Calculated properties

strontium ruthenium iron sulfide (Sr2RuFeS6) [C2/m]
functional: DFT (PBEsol)
mean distance from the S site to its 2 nearest neighbours: 2.347 Å

C12H10S2 [P21/c]
functional: HSE06+D3
mean distance from the S site to its 2 nearest neighbours: 1.763 Å

CaFeOS [Cmc21]
functional: HSE06 hybrid DFT
mean distance from the S site to its 2 nearest neighbours: 2.459 Å